Simulation summary

Cs₅Au₂Po (space group No. 140) / r2SCAN / ΔEf: -0.6 eV/atom
C₁₀H₁₀Br₆N₂O₂U (space group No. 2) / r2SCAN+rVV10 / ΔEf: -0.5 eV/atom
Y₂AgGa₃ (space group No. 194) / r2SCAN / ΔEf: -0.7 eV/atom
Sc6Co5Ir (space group Cmmm) / r2SCAN / ΔEf: -0.4 eV/atom
SrPt₃P (space group No. 63) / r2SCAN / ΔEf: -0.9 eV/atom
Ti₆Co₇Al₁₆ (space group No. 225) / r2SCAN / ΔEf: -0.5 eV/atom
Na₂PuSnCl₈ (space group No. 10) / r2SCAN+U / ΔEf: -1.8 eV/atom
TlMnPuSe3 (space group Cmcm) / r2SCAN+rVV10 / ΔEf: -1.2 eV/atom
SnNb₅Se₈ (space group No. 12) / r2SCAN / ΔEf: -0.9 eV/atom
CeAu₂Cd (space group No. 225) / r2SCAN / ΔEf: -0.7 eV/atom
Sr5Ca3Mn7TiO24 (space group Cm) / r2SCAN+U / ΔEf: -2.6 eV/atom
Y₄Co (space group No. 43) / r2SCAN / ΔEf: 0.0 eV/atom
Sc₇Pd₃ (space group No. 186) / r2SCAN / ΔEf: -0.5 eV/atom
TiVO₄ (space group No. 20) / r2SCAN+U / ΔEf: -2.9 eV/atom
ScFe₄Sn₆ (space group No. 121) / r2SCAN / ΔEf: 0.1 eV/atom
La₄SiAs₂Se (space group No. 10) / r2SCAN+rVV10 / ΔEf: -1.7 eV/atom
TiCr₄Al (space group No. 216) / r2SCAN / ΔEf: 0.1 eV/atom
Cs₂AgBiBr₆ double perovskite / r2SCAN+rVV10 / ΔEf: -1.3 eV/atom
HfTiSi₂O₈ (space group No. 119) / r2SCAN / ΔEf: -3.2 eV/atom
MgPd₈P₂ (space group No. 12) / r2SCAN / ΔEf: -0.5 eV/atom
Fe15Pd (space group Pm-3m) / r2SCAN / ΔEf: 0.0 eV/atom
Mg₂CdPuO₆ (space group No. 146) / r2SCAN+U / ΔEf: -2.5 eV/atom
La₂Zn₃Si₆ (space group No. 63) / r2SCAN / ΔEf: -0.4 eV/atom
anti-Th3P4-type Pr₄As₃ / r2SCAN+rVV10 / ΔEf: -1.5 eV/atom